Computed values

Na3In5Si8O24 [C2]; HSE06; computed band gap 2.87 eV
Li2PoO3 [P-1], ISPIN = 1; r²SCAN; volume 12.5 Å³/atom
La2CBr [P-3m1]; r²SCAN; spin polarisation of the current, negative for the minority spin 8 %; lowest plasma frequency of any direction 1.57 eV; highest plasma frequency of any direction 2.63 eV; resistivity times mean free path 38.6 10⁻¹⁶ Ω m²; resistivity times mean free path, along the best axis 32.0 10⁻¹⁶ Ω m²; resistivity times mean free path, along the worst axis 66.1 10⁻¹⁶ Ω m²
potassium hexachloroplumbate [P-31m]; r2SCAN+rVV10; energy of formation -1.50 eV/atom
aluminum thiophosphate [P222]; r2SCAN+D4; density 2.02 g/cm³; energy above competing phases 19 meV/atom
La2Pd6B [P4/mmm]; r2SCAN, from the Fermi surface; mean plasma frequency 3.33 eV
LiSrAs [P63/mmc]; HSE06; computed band gap 1.86 eV
NaSbTe2 [R-3m]; r2SCAN+rVV10; lowest optical vibration at Γ 65 cm⁻¹; highest vibration at Γ, with the longitudinal shift 183 cm⁻¹
RbKGe2Cl6 [P21/m]; HSE06; computed least direct gap 4.56 eV
KLi2As [Pmmn]; HSE06; computed least direct gap 1.38 eV
BaGa2SnSe6 [P1]; r²SCAN; static permittivity 14.7
scheelite-type lead tungstate; DD-r2SCANH with spin-orbit coupling; excess of the least direct gap over the band gap by DD-r2SCANH 0.12 eV
BaTeS3 [P21/m]; r²SCAN; computed band gap 1.89 eV
MnH3AsO6 [P63]; r2SCAN+rVV10, at 0 K, by one route; spontaneous polarisation 44.7 μC/cm²
CrB-type YGe [Cmcm]; r²SCAN; volume 22.7 Å³/atom
Ca4MgRh6Sb6 [Im-3m]; r²SCAN; energy of formation -0.83 eV/atom
SrLaInTe3 [Imm2]; HSE06; computed least direct gap 1.32 eV; density 5.40 g/cm³
Ag3TeI [Pmmn]; r2SCAN+rVV10; density 7.77 g/cm³; cohesive energy 2.78 eV/atom
LiCaCu2As2 [P-3m1]; PBEsol with the coupling to phonons; Sommerfeld coefficient γ 7.31 mJ/(mol K²)
NaIn(CO3)2 [P21/c]; r²SCAN; volume 11.4 Å³/atom
PtCuAl2 [Fm-3m]; isotropic Eliashberg theory in r2SCAN; superconducting temperature by isotropic Eliashberg theory 0.2 K
Na2GeSeCl2 [P21/m]; r2SCAN+rVV10; electrons' least distance to the next band, among the states near their edge 0.19 eV; holes' least distance to the next band, among the states near their edge 0.16 eV; distance from the electrons' edge to the other spin's 0.00 eV; distance from the holes' edge to the other spin's 0.00 eV; mean mass of the heavier carrier 0.26 mₑ
SrRh4Ge6 [P-6m2], wavelength: 633, thickness: 10; PBEsol, from the optical spectrum; plasma energy of the free electrons 3.32 eV
SbBr3 [Pnma]; r2SCAN+rVV10; quadrupole coupling of ¹²¹Sb 8.98 mm/s